According to MACE-MPA-0 (machine-learned potential), K3MoS4 (space group I-43m) has a lowest optical phonon at the zone centre (negative if imaginary) of 41.69 cm⁻¹.
At the PET-OMat-S (machine-learned potential) level, Ti2Mo5Co (space group Pmmm) shows a lowest optical phonon at the zone centre (negative if imaginary) of 109.7 cm⁻¹.
According to PET-OMat-S (machine-learned potential), Ir$_4$NiCu (space group P3m1) has a lowest optical phonon at the zone centre (negative if imaginary) of 47.11 cm⁻¹.
According to HSE06, PdCuGa2 (space group P4/mmm) has a lowest optical phonon at the zone centre (negative if imaginary) of 84.78 cm⁻¹.
At the MACE-MPA-0 (machine-learned potential) level, Ta$_7$Cr (space group I4/mmm) shows a lowest optical phonon at the zone centre (negative if imaginary) of 79.20 cm⁻¹.
At the PBEsol level, GaAl4N5 (space group I-4) (+3% uniaxial strain along [110], other dimensions held) shows a lowest optical phonon at the zone centre (negative if imaginary) of 239.1 cm⁻¹, a mean electronic relative permittivity of 4.924 and a long-wavelength refractive index (mean over directions) of 2.219.
According to PET-OMAD-S (machine-learned potential), Rb2AgP (space group Cmcm) has a lowest optical phonon at the zone centre (negative if imaginary) of 57.64 cm⁻¹.
At the LDA level, C15 PuNi$_2$ (space group Fd$\bar{3}$m) shows a lowest optical phonon at the zone centre (negative if imaginary) of 91.32 cm⁻¹.